Calculated properties

When ZnAlAsTe [R3m] is calculated with r2SCAN, the volume is 25.5 Å³/atom. When LiPdH2 [I4_1/amd] is calculated with r2SCAN, the volume is 8.2 Å³/atom. When Mg3Co4Ge4 [I-43m] is calculated with r2SCAN, the volume is 15.7 Å³/atom. We ran r2SCAN on Ra8HfSn3O16 [I4/mmm] (no spin) and found that its volume is 17.5 Å³/atom.